Simulation summary

With r2SCAN+rVV10, we obtain for TiN(100) grown on Ca₃PN(100) a shortest interfacial contact distance of 1.85 angstrom and an interface dipole potential of 0.973 eV.
With r2SCAN+rVV10, we obtain for Pm-3n W(110) on I23 Bi12GeO20(110) a shortest interfacial contact distance of 1.84 angstrom and an interface dipole potential of 1.00 eV.
With r2SCAN+rVV10, we obtain for hexagonal C(0001) grown on Ca₂Si(001) a shortest interfacial contact distance of 2.77 angstrom and an interface dipole potential of 1.32 eV.
Calculations on Mg(10-10) grown on TaON(100) with r2SCAN+rVV10 yield a shortest interfacial contact distance of 1.97 angstrom and an interface dipole potential of -1.38 eV.
Calculations on bcc W(110) grown on Bi₂MoO₆(100) with r2SCAN+rVV10 yield a shortest interfacial contact distance of 2.02 angstrom and an interface dipole potential of 0.0996 eV.
With r2SCAN+rVV10, we obtain for Na(110) grown on Si₂N₂O(110) a shortest interfacial contact distance of 2.25 angstrom and an interface dipole potential of -2.02 eV.
Calculations on V(100) grown on NaBr(100) with r2SCAN+rVV10 yield a shortest interfacial contact distance of 2.92 angstrom and an interface dipole potential of 1.69 eV.
With r2SCAN+rVV10, we obtain for TiN(100) grown on BaS₃(001) a shortest interfacial contact distance of 2.60 angstrom and an interface dipole potential of -1.45 eV.